According to DFT-PBEsol, SrAs₂Sc₂O₇ (space group R32, rhombohedral) has an elastic tensor component C13 of 29.74 GPa, an elastic tensor component C33 of 50.28 GPa, an elastic tensor component C44 of 6.73 GPa, an isotropic Poisson ratio (VRH) of 0.382, a longitudinal sound speed in the polycrystalline material of 4.382 km/s and a polycrystalline transverse sound velocity of 1.916 km/s.
At the DFT-PBEsol level, Ag2RbPS4 (space group I-42m) shows an elastic tensor component C13 of 34.26 GPa, an elastic tensor component C33 of 43.08 GPa, an elastic tensor component C44 of 12.63 GPa, an isotropic Poisson ratio (VRH) of 0.357, a longitudinal sound speed in the polycrystalline material of 3.890 km/s and a polycrystalline transverse sound velocity of 1.832 km/s.
According to DFT-PBEsol, YGaN₂ (space group P-4m2, tetragonal) has an elastic tensor component C13 of 120.1 GPa, an elastic tensor component C33 of 171.8 GPa, an elastic tensor component C44 of 26.48 GPa, an isotropic Poisson ratio (VRH) of 0.391, a longitudinal sound speed in the polycrystalline material of 5.816 km/s and a polycrystalline transverse sound velocity of 2.464 km/s.
According to DFT-HSE06, TiNbPd₂ (space group P4/mmm, tetragonal) has an elastic tensor component C13 of 144.7 GPa, an elastic tensor component C33 of 294.9 GPa, an elastic tensor component C44 of 90.60 GPa and an isotropic Poisson ratio (VRH) of 0.384.